Simulation summary

* gaseous TiCl(NH2)3⁺, doublet, cation of: triamidochlorotitanium: ωB97X-D3(BJ) Ti-Cl distance 2.158 Å, shortest Ti-N distance (center to ligand) 1.829 Å, longest Ti-N distance (center to ligand) 2.082 Å, smallest Cl-Ti-N angle 104 degrees, largest Cl-Ti-N angle 117 degrees, smallest N-Ti-N angle 97 degrees
* gaseous TiCl2(NH2)2: PBE0-D3(BJ) Ti-Cl distance (centre to ligand) 2.210 Å, Ti-N distance (centre to ligand) 1.857 Å, intrinsic atomic orbital charge on the central Ti 1.32 e, Bader charge on the central Ti 2.13 e
* gaseous TiCl3(OCH2CF3): PBE0-D3(BJ) Ti-Cl distance (centre to ligand) 2.176 Å, Ti-O distance (centre to ligand) 1.738 Å, intrinsic atomic orbital charge on the central Ti 1.27 e, Bader charge on the central Ti 2.15 e
* the reactant complex of the gas-phase abstraction TiCpCl3 + CH3 → TiCpCl2 + CH3Cl, doublet: ωB97X-D3(BJ) Ti-Cl distance (bond that the reaction breaks) 2.21 Å, Ti-Cl Mayer bond order (bond that the reaction breaks) 1.12, C-Cl distance (bond that the reaction forms) 3.77 Å, C-Cl Mayer bond order (bond that the reaction forms) 0.00
* gaseous TiCl2(NMe2)2⁻, doublet, anion of: dichlorobis(dimethylamido)titanium: ωB97X-D3(BJ) Ti-Cl distance (center to ligand) 2.355 Å, Ti-N distance (center to ligand) 1.937 Å, Cl-Ti-Cl angle 113 degrees, smallest Cl-Ti-N angle 108 degrees, largest Cl-Ti-N angle 111 degrees, N-Ti-N angle 106 degrees
* gaseous TiCl2I, name: dichloroiodotitanium: ωB97X-D3(BJ) Ti-Cl distance (center to ligand) 2.187 Å, Ti-I distance 2.529 Å, Cl-Ti-Cl angle 121 degrees, Cl-Ti-I angle 119 degrees
* the transition state of the gas-phase reaction TiCl4 + C6H5OH → Ti(OC6H5)Cl3 + HCl, singlet path; second reactant: a molecular model of a phenolic hydroxyl; surface modeled: an oxidised carbon mask, or a resist: ωB97X-D3(BJ) Ti-Cl distance (breaking bond) 2.63 Å, Ti-Cl Mayer bond order (breaking bond) 0.52, H-O distance (breaking bond) 1.27 Å, H-O Mayer bond order (breaking bond) 0.32, Ti-O distance (forming bond) 1.91 Å, Ti-O Mayer bond order (forming bond) 0.69